{"formula": "amorphous phase of InGaZnO4 (3 K/ps quench)", "case": "Zn atom (bonded to 4 O; 3.72 Å from the defect) at an O vacancy (charge 0; the missing O was bonded to 2 Ga and 2 Zn; nearest metals Ga at 1.5 Å, Zn at 1.8 Å, Zn at 1.9 Å, Ga at 2.4 Å and Zn at 3.5 Å)", "xc": "DFT (r2SCAN)", "remark": "such values missed their lab check; a learned potential made the glass", "QCC C_Q for Zn-67 [MHz]": 14.7, "η (EFG)": 0.82}